crystal & case & functional & minimum nonbonded Xe(ads)···Se(surf) distance [Å] & largest change in xenon-fluorine bond length on adsorption [Å] \\
\hline
XeF2 adsorbed on a free monolayer of WSe2 & coverage 0.66 per nm², intact & r²SCAN+rVV10 & 3.85 & 0.010 \\